Calculated properties

Task: estimate the optB88-vdW result for Al3Ta3N8 [R-3m] (remark: doubtful: it includes the strain energy of another functional's geometry).
Answer: ΔE_f -1.52 eV atom⁻¹

Q: What does PET-OMat-S (machine-learned potential) give for CuPdNiGa [F-43m]?
A: The ΔE_f is -0.32 eV atom⁻¹.